Computed values

Within vdW-DF2, pyridine adsorbed on Ir(111), with a quarter layer of O in fcc hollows (2×2) (molecular adsorption, coverage 0.98 nm⁻²) (remark: not checked against measurements; at best metastable, as a reacted form is lower in r2SCAN+rVV10) is found to have an Ead (negative values indicate attraction to the surface) of -1.12 eV.

Within HSE06-D3//r2SCAN+rVV10, RuCp2 adsorbed on β-Si3N4(0001) with 6.0 NH2 and 6.0 NH per nm² (coverage 0.67 per nm², intact) (remark: not checked against measurements) is found to have an Ead (negative values indicate attraction to the surface) of -0.62 eV.

Within HSE06-D3//r2SCAN+rVV10, ZrCl4 adsorbed on amorphous HfO2 with 6.7 F per nm² (coverage 0.84 per nm², intact) (remark: not checked against measurements; one small patch, and a learned potential made the glass; the surface is metastable, as it has a lower form; a bond of the surface opens) is found to have an Ead (negative values indicate attraction to the surface) of -2.35 eV.

Sb(SiMe3)3 adsorbed on hydroxylated α-Al2O3(0001), with 15.3 bridging OH per nm² (coverage 0.73 per nm², intact) was studied in RPBE-D3//r2SCAN+rVV10 (remark: not checked against measurements), where its Ead (negative values indicate attraction to the surface) equals -1.05 eV.